Simulation summary

According to ωB97X-D3(BJ), gaseous WF5(OH) (name: pentafluoro(hydroxo)tungsten) has a distance from the tungsten centre to a ligand fluorine atom of 1.846 Å, a W–O distance of 1.832 Å, a smallest fluorine–tungsten–fluorine angle of 87 degrees, a largest F–W–F bond angle of 179 degrees, a smallest F–W–O valence angle of 89 degrees and a largest ∠F–W–O of 175 degrees. According to ωB97X-D3(BJ), the gas-phase silylation TS for WF6 + Si2Cl6 → W(SiCl3)F5 + SiCl3F (reaction path with 2S+1 = 1) has a r(W–F) for the bond being broken of 2.07 Å, a Mayer bond order of the breaking W–F bond of 0.46, a Si···Si distance (breaking bond) of 2.53 Å, a Mayer BO (Si-Si, breaking) of 0.68, a distance between the W and Si atoms of the bond being made of 3.47 Å and a Mayer's bond order for the nascent tungsten-silicon bond of 0.22. According to ωB97X-D3(BJ), gaseous WF4 (name: tungsten tetrafluoride) has a distance from the tungsten centre to a ligand fluorine atom of 1.831 Å, a smallest fluorine–tungsten–fluorine angle of 91 degrees and a largest F–W–F bond angle of 162 degrees. At the ωB97X-D3(BJ) level, the transition state of the gas-phase silylation WF6 + SiHCl3 → W(SiCl3)F5 + HF (singlet path) shows a r(W–F) for the bond being broken of 2.12 Å, a Mayer bond order of the breaking W–F bond of 0.53, a r(H–Si) for the bond being broken of 1.81 Å, a Mayer bond order of the breaking H–Si bond of 0.30, a distance between the W and Si atoms of the bond being made of 2.85 Å and a Mayer's bond order for the nascent tungsten-silicon bond of 0.55. At the ωB97X-D3(BJ) level, gaseous WF4(NH2)⁺ (singlet, cation of: amidotetrafluorotungsten) shows a distance from the tungsten centre to a ligand fluorine atom of 1.810 Å, a W–N distance of 1.864 Å, a smallest fluorine–tungsten–fluorine angle of 91 degrees, a largest F–W–F bond angle of 174 degrees, a smallest F–W–N valence angle of 87 degrees and a largest ∠F–W–N of 117 degrees. At the ωB97X-D3(BJ) level, the product complex of the gas-phase reaction WF6 + Si(OH)(NH2)3 → W(OSi(NH2)3)F5 + HF (singlet; second reactant: a molecular model of a silanol on nitride; surface modeled: silicon nitride) shows a W–F distance (bond broken in the reaction) of 5.29 Å, a MBO of the W–F bond that breaks in the reaction of 0.00, a H–O distance (bond broken in the reaction) of 3.31 Å, a MBO of the H–O bond that breaks in the reaction of 0.00, a tungsten–oxygen distance for the bond that the reaction forms of 1.81 Å and a Mayer bond order of the W–O bond formed in the reaction of 1.33. At the PBE0-D3(BJ) level, gaseous WF2 (remark: spin-orbit coupling is treated only roughly; a ground state's spin is unsure) shows a W-F bond distance, center to ligand of 1.815 Å, an IAO net atomic charge on the central tungsten atom of 0.85 e and a net Bader charge on the W center of 1.33 e. According to ωB97X-D3(BJ), the gas-phase reaction WF6 + Si(NH2)4 → W(NH2)F5 + SiF(NH2)3 (second reactant: a molecular model of an amino group; surface modeled: silicon nitride) has a length of the reacting W–F bond in the first reactant of 1.84 Å, a Mayer bond order (MBO) of the reactive W–F bond in the first reactant of 1.09, a Hirshfeld charge q_W in reactant 1 of 0.99 e, a second reactant's reacting Si–N bond length of 1.72 Å, a Mayer bond index for the Si-N bond that reacts in the second reactant of 1.18 and a Hirshfeld atomic charge q(Si) in the second reactant of 0.46 e. At the ωB97X-D3(BJ) level, the gas-phase WF6 + SiCl3 → WF5 + SiCl3F abstraction transition state (doublet pathway) shows a r(W–F) for the bond being broken of 1.88 Å, a Mayer bond order of the breaking W–F bond of 0.89, a distance between the Si and F atoms of the bond being made of 2.59 Å and a Mayer's bond order for the nascent silicon-fluorine bond of 0.12.